{"compound": "cyclo[CH(SiCl)CHCHCHCH] adsorbed on Sc/Si-terminated ScSi(010) (axes c < a < b)", "method": "optB88-vdW//rev-vdW-DF2", "remark": "the same calculation in rev-vdW-DF2 missed its lab check; the program warned about an electronic state; some starts fell apart, so it may be short-lived", "formation energy (against HCl(g), SiH4(g), CH4(g) and H2(g)) [eV]": 4.43}